Calculated properties

HSE06 with spin–orbit coupling gives Bi3AsSe3 (P21/m) an undoped Seebeck coefficient along the third-best conducting direction at 600 K of 122 μV K⁻¹ and an undoped Seebeck coefficient along the third-best conducting direction at 900 K of 123 μV K⁻¹.
r2SCAN with spin–orbit coupling predicts that příbramite (CuSbSe2) (Pnma) (remark: The undoped crystal's own electrons and holes change the coefficient by 10 μV/K or more up to 10¹⁸ per cm³ at 600 K and up to 10²⁰ at 900 K, and the second set's often at heavier doping and lower temperature too. Those values, of which some even have their sign reversed, hang on the gap, and on giving electrons and holes the same relaxation time. r2SCAN usually makes a gap too narrow) has a Seebeck coefficient along c at zero doping and T = 300 K of -767 μV K⁻¹.
r2SCAN with spin–orbit coupling gives Ba3Sb2O (Pbam) (remark: The undoped crystal's own electrons and holes change the coefficient by 10 μV/K or more up to 10¹⁸ per cm³ at 600 K and up to 10¹⁹ at 900 K, and the second set's often at heavier doping and lower temperature too. Those values, of which some even have their sign reversed, hang on the gap, and on giving electrons and holes the same relaxation time. r2SCAN usually makes a gap too narrow. HSE06 gives these bands a gap of 0.90 eV) a thermopower S (undoped, a direction, 300 K) of 196 μV K⁻¹, a thermopower S (undoped, a direction, 600 K) of -94 μV K⁻¹ and a thermopower S (undoped, a direction, 900 K) of -152 μV K⁻¹.
HSE06 with spin–orbit coupling predicts that CuYSrTe2Se (Cmcm) has a thermoelectric power of the undoped crystal parallel to the b axis at 600 K of 0 μV K⁻¹.